Computed values

Q: What does DD-RSH-CAM give for a Li dopant on a Hf site in 1T-hafnium disulphide (No. 164)?
A: The d_NN(Li–S) at q = +2 is 2.26 angstrom, the Li off-site displacement, q = +2 is 0.58 angstrom, the d_NN(Li–S) at q = +1 is 2.29 angstrom, the Li off-site displacement, q = +1 is 0.56 angstrom, the d_NN(Li–S) at q = -1 is 2.36 angstrom and the Li off-site displacement, q = -1 is 0.47 angstrom.